Relaxed structures from a DFT study of O3 adsorbed on Rh(211) precovered with 7.5 O per nm²

They can include metastable forms and reference structures, such as a clean host or a free molecule. Learned potentials proposed many of the starting structures, and made any amorphous part.

A slab (O11Rh72), relaxed in rev-vdW-DF2 with the first 36 atoms held:
83
Lattice="10.4379 0 0 -2.0876 10.227 0 0 0 25" pbc="T T F"
Rh 9.394 0.852 6
Rh 7.307 2.557 6
Rh 5.219 4.261 6
Rh 3.131 5.966 6
Rh 1.044 7.67 6
Rh -1.044 9.375 6
Rh 3.479 0 6.778
Rh 1.392 1.704 6.778
Rh -0.696 3.409 6.778
Rh 7.654 5.114 6.778
Rh 5.567 6.818 6.778
Rh 3.479 8.523 6.778
Rh 5.915 0.852 7.556
Rh 3.827 2.557 7.556
Rh 1.74 4.261 7.556
Rh -0.348 5.966 7.556
Rh 8.002 7.67 7.556
Rh 5.915 9.375 7.556
Rh 0 0 8.334
Rh 8.35 1.704 8.334
Rh 6.263 3.409 8.334
Rh 4.175 5.114 8.334
Rh 2.088 6.818 8.334
Rh 0 8.523 8.334
Rh 2.436 0.852 9.112
Rh 0.348 2.557 9.112
Rh 8.698 4.261 9.112
Rh 6.611 5.966 9.112
Rh 4.523 7.67 9.112
Rh 2.436 9.375 9.112
Rh 6.959 0 9.89
Rh 4.871 1.704 9.89
Rh 2.783 3.409 9.89
Rh 0.696 5.114 9.89
Rh -1.392 6.818 9.89
Rh 6.959 8.523 9.89
Rh 1.062 7.653 10.641
Rh -1.041 9.37 10.61
Rh 9.395 0.827 10.659
Rh 7.313 2.538 10.69
Rh 5.212 4.249 10.681
Rh 3.123 5.942 10.673
Rh 1.377 1.698 11.424
Rh 7.633 5.114 11.42
Rh 5.554 6.802 11.406
Rh 3.48 8.497 11.418
Rh 1.39 10.22 11.407
Rh 9.714 3.396 11.459
Rh 5.905 0.864 12.164
Rh 3.831 2.563 12.172
Rh 1.734 4.264 12.165
Rh -0.374 5.975 12.183
Rh 7.996 7.664 12.172
Rh 5.896 9.378 12.151
Rh 0.048 8.521 12.886
Rh 2.117 6.85 13.034
Rh -1.993 10.184 12.998
Rh 8.409 1.635 13.07
Rh 6.205 3.331 13.085
Rh 4.168 5.11 13.105
Rh 2.407 0.821 13.726
Rh 4.535 7.705 13.731
Rh 2.429 9.343 13.717
Rh 0.324 2.594 13.753
Rh 8.639 4.257 13.782
Rh 6.601 6.043 13.856
Rh 6.847 0.086 14.622
Rh 4.778 1.633 14.567
Rh 2.772 3.405 14.589
Rh 0.688 5.261 14.644
Rh -1.331 7.122 14.617
Rh 6.865 8.676 14.619
O 6.862 4.243 14.681
O -1.64 9.058 14.748
O 8.655 0.574 14.841
O 1.9 6.67 14.943
O 5.719 7.218 15.246
O 3.001 1.635 15.433
O 0.939 3.461 15.421
O 4.088 4.763 15.358
O 9.303 5.351 15.363
O 3.046 10.079 15.461
O 3.677 5.627 16.204

A slab (O11Rh72), relaxed in rev-vdW-DF2 with the first 36 atoms held:
83
Lattice="10.4379 0 0 -2.0876 10.227 0 0 0 25" pbc="T T F"
Rh 9.394 0.852 6
Rh 7.307 2.557 6
Rh 5.219 4.261 6
Rh 3.131 5.966 6
Rh 1.044 7.67 6
Rh -1.044 9.375 6
Rh 3.479 0 6.778
Rh 1.392 1.704 6.778
Rh -0.696 3.409 6.778
Rh 7.654 5.114 6.778
Rh 5.567 6.818 6.778
Rh 3.479 8.523 6.778
Rh 5.915 0.852 7.556
Rh 3.827 2.557 7.556
Rh 1.74 4.261 7.556
Rh -0.348 5.966 7.556
Rh 8.002 7.67 7.556
Rh 5.915 9.375 7.556
Rh 0 0 8.334
Rh 8.35 1.704 8.334
Rh 6.263 3.409 8.334
Rh 4.175 5.114 8.334
Rh 2.088 6.818 8.334
Rh 0 8.523 8.334
Rh 2.436 0.852 9.112
Rh 0.348 2.557 9.112
Rh 8.698 4.261 9.112
Rh 6.611 5.966 9.112
Rh 4.523 7.67 9.112
Rh 2.436 9.375 9.112
Rh 6.959 0 9.89
Rh 4.871 1.704 9.89
Rh 2.783 3.409 9.89
Rh 0.696 5.114 9.89
Rh -1.392 6.818 9.89
Rh 6.959 8.523 9.89
Rh 9.383 0.851 10.608
Rh -1.037 9.371 10.595
Rh 7.306 2.53 10.686
Rh 5.21 4.248 10.662
Rh 3.12 5.944 10.674
Rh 1.035 7.654 10.684
Rh 1.399 1.708 11.39
Rh 7.647 5.106 11.382
Rh 5.57 6.8 11.406
Rh 1.384 10.194 11.424
Rh 9.706 3.395 11.456
Rh 3.49 8.483 11.452
Rh 5.918 0.845 12.169
Rh 3.841 2.559 12.16
Rh 1.729 4.257 12.162
Rh -0.361 5.953 12.176
Rh 7.986 7.672 12.2
Rh 5.902 9.32 12.23
Rh 0.05 0.044 12.838
Rh 4.174 5.099 13.029
Rh 2.089 6.859 13.037
Rh -0.03 8.591 13.023
Rh 8.401 1.645 13.069
Rh 6.209 3.317 13.069
Rh 2.405 0.876 13.728
Rh 0.333 2.537 13.73
Rh 6.635 5.972 13.695
Rh 2.428 9.34 13.732
Rh 8.658 4.193 13.851
Rh 4.555 7.546 13.909
Rh 6.895 0.086 14.623
Rh 4.811 1.658 14.555
Rh 2.767 3.439 14.591
Rh 9.014 6.793 14.578
O 6.828 4.264 14.666
Rh 0.671 5.132 14.678
Rh 7.415 8.865 14.67
O 8.717 0.717 14.827
O -1.067 8.671 14.823
O 1.598 6.745 14.899
O 4.165 5.066 15.086
O 5.592 8.581 15.301
O 3.049 1.679 15.434
O 0.946 3.35 15.421
O 3.062 10.112 15.431
O 9.284 5.162 15.527
O 4.061 6.378 15.493

A slab (O11Rh72), relaxed in rev-vdW-DF2 with the first 36 atoms held:
83
Lattice="10.4379 0 0 -2.0876 10.227 0 0 0 25" pbc="T T F"
Rh 9.394 0.852 6
Rh 7.307 2.557 6
Rh 5.219 4.261 6
Rh 3.131 5.966 6
Rh 1.044 7.67 6
Rh -1.044 9.375 6
Rh 3.479 0 6.778
Rh 1.392 1.704 6.778
Rh -0.696 3.409 6.778
Rh 7.654 5.114 6.778
Rh 5.567 6.818 6.778
Rh 3.479 8.523 6.778
Rh 5.915 0.852 7.556
Rh 3.827 2.557 7.556
Rh 1.74 4.261 7.556
Rh -0.348 5.966 7.556
Rh 8.002 7.67 7.556
Rh 5.915 9.375 7.556
Rh 0 0 8.334
Rh 8.35 1.704 8.334
Rh 6.263 3.409 8.334
Rh 4.175 5.114 8.334
Rh 2.088 6.818 8.334
Rh 0 8.523 8.334
Rh 2.436 0.852 9.112
Rh 0.348 2.557 9.112
Rh 8.698 4.261 9.112
Rh 6.611 5.966 9.112
Rh 4.523 7.67 9.112
Rh 2.436 9.375 9.112
Rh 6.959 0 9.89
Rh 4.871 1.704 9.89
Rh 2.783 3.409 9.89
Rh 0.696 5.114 9.89
Rh -1.392 6.818 9.89
Rh 6.959 8.523 9.89
Rh 1.061 7.657 10.645
Rh -1.039 9.366 10.614
Rh 9.395 0.826 10.662
Rh 7.317 2.541 10.692
Rh 5.209 4.247 10.691
Rh 3.113 5.94 10.661
Rh 3.477 0.001 11.411
Rh 1.384 1.706 11.376
Rh 7.64 5.106 11.431
Rh 5.557 6.812 11.391
Rh 3.47 8.513 11.423
Rh 9.708 3.387 11.479
Rh 5.889 9.384 12.143
Rh 5.901 0.884 12.183
Rh 3.825 2.564 12.214
Rh 1.74 4.26 12.22
Rh -0.355 5.987 12.162
Rh 8.001 7.65 12.166
Rh 0.055 8.518 12.903
Rh 4.189 5.164 13.015
Rh 2.111 6.867 13.038
Rh -2.028 10.145 12.971
Rh 8.427 1.635 13.092
Rh 6.224 3.359 13.079
Rh 2.392 0.803 13.711
Rh 0.367 2.549 13.723
Rh 4.532 7.735 13.722
Rh 2.409 9.407 13.717
Rh 8.712 4.245 13.836
Rh 6.614 6.051 13.849
Rh 0.643 5.158 14.505
Rh 4.746 1.682 14.641
Rh -1.321 7.112 14.63
Rh 6.85 8.697 14.624
Rh 6.808 0.089 14.654
O 6.892 4.255 14.675
O -1.655 9.045 14.748
O 8.62 0.587 14.859
Rh 2.619 3.393 14.864
O 3.809 5.019 15.024
O 1.967 6.567 15.115
O 1.486 1.801 15.162
O 5.729 7.224 15.235
O -1.076 5.354 15.424
O 2.992 10.081 15.485
O 3.228 6.129 15.741
O 3.933 2.608 16.028

A slab (O11Rh72), relaxed in rev-vdW-DF2 with the first 36 atoms held:
83
Lattice="10.4379 0 0 -2.0876 10.227 0 0 0 25" pbc="T T F"
Rh 9.394 0.852 6
Rh 7.307 2.557 6
Rh 5.219 4.261 6
Rh 3.131 5.966 6
Rh 1.044 7.67 6
Rh -1.044 9.375 6
Rh 3.479 0 6.778
Rh 1.392 1.704 6.778
Rh -0.696 3.409 6.778
Rh 7.654 5.114 6.778
Rh 5.567 6.818 6.778
Rh 3.479 8.523 6.778
Rh 5.915 0.852 7.556
Rh 3.827 2.557 7.556
Rh 1.74 4.261 7.556
Rh -0.348 5.966 7.556
Rh 8.002 7.67 7.556
Rh 5.915 9.375 7.556
Rh 0 0 8.334
Rh 8.35 1.704 8.334
Rh 6.263 3.409 8.334
Rh 4.175 5.114 8.334
Rh 2.088 6.818 8.334
Rh 0 8.523 8.334
Rh 2.436 0.852 9.112
Rh 0.348 2.557 9.112
Rh 8.698 4.261 9.112
Rh 6.611 5.966 9.112
Rh 4.523 7.67 9.112
Rh 2.436 9.375 9.112
Rh 6.959 0 9.89
Rh 4.871 1.704 9.89
Rh 2.783 3.409 9.89
Rh 0.696 5.114 9.89
Rh -1.392 6.818 9.89
Rh 6.959 8.523 9.89
Rh 7.291 2.553 10.631
Rh 1.021 7.666 10.628
Rh 9.362 0.852 10.675
Rh 5.191 4.279 10.666
Rh 3.1 5.958 10.671
Rh -1.074 9.387 10.665
Rh 9.736 3.403 11.399
Rh 7.67 5.097 11.42
Rh 3.472 8.502 11.391
Rh 1.396 10.209 11.428
Rh 1.36 1.681 11.451
Rh 5.534 6.796 11.451
Rh 5.919 0.859 12.158
Rh 3.843 2.547 12.17
Rh 1.754 4.23 12.153
Rh -0.361 5.981 12.179
Rh 8.003 7.656 12.21
Rh 5.929 9.338 12.157
Rh 6.232 3.47 12.934
Rh -0.034 8.571 12.94
Rh 8.263 1.807 13.025
Rh 2.012 6.904 12.994
Rh 10.389 0.02 13.086
Rh 4.108 5.154 13.123
Rh 2.445 0.775 13.724
Rh 0.396 2.555 13.744
Rh 6.607 5.894 13.693
Rh 8.813 4.334 13.793
Rh 4.585 7.681 13.758
Rh 2.498 9.388 13.751
Rh 5.169 1.722 14.633
Rh 0.946 4.988 14.637
Rh 5.085 10.106 14.609
O 9.199 0.142 14.732
Rh 3.007 3.22 14.655
O 7.094 1.892 14.771
Rh -0.917 6.922 14.777
O 1.079 6.952 14.788
Rh 7.238 8.415 14.794
O 3.031 5.092 14.878
O -0.383 3.634 15.205
O 7.598 6.521 15.204
O 3.744 8.771 15.185
O 3.339 1.439 15.341
O -0.731 7.589 16.645
O 7.732 8.768 16.731
O 8.484 7.771 17.302

A slab (O11Rh72), relaxed in rev-vdW-DF2 with the first 36 atoms held:
83
Lattice="10.4379 0 0 -2.0876 10.227 0 0 0 25" pbc="T T F"
Rh 9.394 0.852 6
Rh 7.307 2.557 6
Rh 5.219 4.261 6
Rh 3.131 5.966 6
Rh 1.044 7.67 6
Rh -1.044 9.375 6
Rh 3.479 0 6.778
Rh 1.392 1.704 6.778
Rh -0.696 3.409 6.778
Rh 7.654 5.114 6.778
Rh 5.567 6.818 6.778
Rh 3.479 8.523 6.778
Rh 5.915 0.852 7.556
Rh 3.827 2.557 7.556
Rh 1.74 4.261 7.556
Rh -0.348 5.966 7.556
Rh 8.002 7.67 7.556
Rh 5.915 9.375 7.556
Rh 0 0 8.334
Rh 8.35 1.704 8.334
Rh 6.263 3.409 8.334
Rh 4.175 5.114 8.334
Rh 2.088 6.818 8.334
Rh 0 8.523 8.334
Rh 2.436 0.852 9.112
Rh 0.348 2.557 9.112
Rh 8.698 4.261 9.112
Rh 6.611 5.966 9.112
Rh 4.523 7.67 9.112
Rh 2.436 9.375 9.112
Rh 6.959 0 9.89
Rh 4.871 1.704 9.89
Rh 2.783 3.409 9.89
Rh 0.696 5.114 9.89
Rh -1.392 6.818 9.89
Rh 6.959 8.523 9.89
Rh 1.051 7.666 10.624
Rh -1.049 9.373 10.609
Rh 9.397 0.835 10.656
Rh 7.32 2.542 10.687
Rh 5.209 4.25 10.68
Rh 3.119 5.947 10.677
Rh 3.47 0.003 11.404
Rh 1.383 1.707 11.376
Rh 7.64 5.11 11.426
Rh 5.549 6.813 11.431
Rh 3.472 8.514 11.424
Rh 9.708 3.389 11.481
Rh 5.907 0.877 12.17
Rh 3.833 2.55 12.205
Rh 1.731 4.255 12.207
Rh -0.357 5.987 12.164
Rh 7.999 7.655 12.158
Rh 5.869 9.355 12.184
Rh 0.04 8.529 12.888
Rh 4.2 5.141 12.988
Rh 2.068 6.864 12.989
Rh -2.03 10.149 12.971
Rh 8.436 1.635 13.093
Rh 6.262 3.351 13.067
Rh 2.384 0.828 13.729
Rh 0.375 2.579 13.736
Rh 2.392 9.447 13.697
Rh 6.641 6.037 13.836
Rh 8.738 4.256 13.85
Rh 4.376 7.653 13.928
Rh 0.729 5.179 14.5
Rh 6.812 0.071 14.62
Rh -1.303 7.097 14.614
Rh 6.867 8.681 14.602
Rh 4.771 1.662 14.656
O 6.93 4.245 14.672
O -1.643 9.029 14.741
O 8.626 0.564 14.844
Rh 2.694 3.377 14.787
O 3.901 4.82 14.803
O 1.92 6.978 15.054
O 1.459 1.815 15.174
O 5.813 7.191 15.248
O -0.984 5.364 15.423
O 3.204 7.108 15.501
O 3.013 10.069 15.484
O 3.925 2.537 16.039

A slab (O8Rh72), relaxed in rev-vdW-DF2 with the first 36 atoms held:
80
Lattice="10.4379 0 0 -2.0876 10.227 0 0 0 25" pbc="T T F"
Rh 9.394 0.852 6
Rh 7.307 2.557 6
Rh 5.219 4.261 6
Rh 3.131 5.966 6
Rh 1.044 7.67 6
Rh -1.044 9.375 6
Rh 3.479 0 6.778
Rh 1.392 1.704 6.778
Rh -0.696 3.409 6.778
Rh 7.654 5.114 6.778
Rh 5.567 6.818 6.778
Rh 3.479 8.523 6.778
Rh 5.915 0.852 7.556
Rh 3.827 2.557 7.556
Rh 1.74 4.261 7.556
Rh -0.348 5.966 7.556
Rh 8.002 7.67 7.556
Rh 5.915 9.375 7.556
Rh 0 0 8.334
Rh 8.35 1.704 8.334
Rh 6.263 3.409 8.334
Rh 4.175 5.114 8.334
Rh 2.088 6.818 8.334
Rh 0 8.523 8.334
Rh 2.436 0.852 9.112
Rh 0.348 2.557 9.112
Rh 8.698 4.261 9.112
Rh 6.611 5.966 9.112
Rh 4.523 7.67 9.112
Rh 2.436 9.375 9.112
Rh 6.959 0 9.89
Rh 4.871 1.704 9.89
Rh 2.783 3.409 9.89
Rh 0.696 5.114 9.89
Rh -1.392 6.818 9.89
Rh 6.959 8.523 9.89
Rh 3.125 5.949 10.639
Rh 1.056 7.672 10.619
Rh -1.041 9.364 10.624
Rh 9.393 0.825 10.671
Rh 7.315 2.538 10.687
Rh 5.224 4.25 10.659
Rh 3.472 0.01 11.418
Rh 1.381 1.697 11.39
Rh 7.641 5.109 11.428
Rh 5.559 6.81 11.401
Rh 3.474 8.51 11.427
Rh 9.706 3.382 11.48
Rh 5.89 0.873 12.183
Rh 3.842 2.567 12.187
Rh 1.737 4.276 12.184
Rh -0.348 5.986 12.164
Rh 8.001 7.643 12.178
Rh 5.878 9.371 12.159
Rh 0.064 8.514 12.902
Rh 4.145 5.1 12.962
Rh 2.091 6.816 12.999
Rh -2.011 10.139 13.008
Rh 8.44 1.622 13.106
Rh 6.257 3.366 13.06
Rh 0.393 2.566 13.75
Rh 4.454 7.629 13.742
Rh 2.385 9.326 13.712
Rh 2.428 0.841 13.759
Rh 8.729 4.25 13.837
Rh 6.579 6.026 13.865
Rh 2.718 3.545 14.532
Rh 0.754 5.193 14.465
Rh 6.8 0.063 14.617
Rh -1.27 7.135 14.634
Rh 6.802 8.638 14.614
Rh 4.8 1.744 14.73
O 6.941 4.244 14.672
O -1.714 9.037 14.765
O 8.611 0.543 14.855
O 1.58 1.912 15.186
O 5.645 7.172 15.246
O -0.935 5.382 15.379
O 2.945 10.14 15.415
O 4.247 3.264 15.619
